DFT results

HSE06 on r2SCAN geometries gives an O atom (bonded to 2 In and 2 Zn at 1.96 to 2.24 Å) in non-crystalline InGaZnO4 formed by cooling at 270 kelvin per picosecond (defect-free, quenched sample 4) (remark: such values missed their lab check; a learned potential made the glass) a quadrupole coupling C_Q of ¹⁷O of 2.22 MHz.